Computed values

Compound, Symmetry, Functional, Resistivity times mean free path along worst axis [×10⁻¹⁶ Ω m²]
SmRh₂Si₂, No. 139, DFT-r2SCAN, 19.0
MnRhPdAl, No. 119, DFT-r2SCAN, 29.1
SrMg5Ni2, Immm, DFT-r2SCAN, 13.9
Ba₂Pd₅P, No. 107, DFT-r2SCAN, 203